Calculated properties

1. tetragonal Pt5GaP (space group P4/mmm): r²SCAN density of states within about 0.2 eV of the Fermi energy 0.141 states/eV per atom
2. tetragonal YScGa (space group P4/nmm): LDA density of states within about 0.2 eV of the Fermi energy 1.572 states/eV per atom
3. tetragonal Lu2PdAg (space group P4/mmm), +1.5% uniaxial strain along [110], other dimensions held: LAK (remark: doubtful) density of states within about 0.2 eV of the Fermi energy 0.525 states/eV per atom, average v_F 7.132 10⁵ m/s
4. orthorhombic AuCuSb2 (space group Amm2): PBEsol density of states within about 0.2 eV of the Fermi energy 0.331 states/eV per atom, average v_F 7.812 10⁵ m/s, orientationally averaged unscreened plasma frequency 5.560 eV, ρ × λ (directional average) 16.14 10⁻¹⁶ Ω m²
5. orthorhombic ScPb (space group Cmcm): r²SCAN density of states within about 0.2 eV of the Fermi energy 0.576 states/eV per atom, average v_F 4.497 10⁵ m/s
6. ScZrRuAu (space group P4mm), on the lattice of ScZrRuRh: PBEsol density of states within about 0.2 eV of the Fermi energy 0.644 states/eV per atom, orientationally averaged unscreened plasma frequency 5.031 eV, ħω_p,ab 4.873 eV, ħω_p,c 5.332 eV, ρ × λ (directional average) 10.40 10⁻¹⁶ Ω m², basal-plane resistivity scaling figure of merit (ρ_0λ) 11.01 10⁻¹⁶ Ω m²
7. tetragonal Au3Pt (space group I4/mmm): HSE06 density of states within about 0.2 eV of the Fermi energy 0.253 states/eV per atom, average v_F 11.50 10⁵ m/s
8. orthorhombic Hf2PtNi (space group Amm2): r²SCAN density of states within about 0.2 eV of the Fermi energy 0.537 states/eV per atom, average v_F 3.852 10⁵ m/s, orientationally averaged unscreened plasma frequency 3.931 eV, ρ × λ (directional average) 15.29 10⁻¹⁶ Ω m²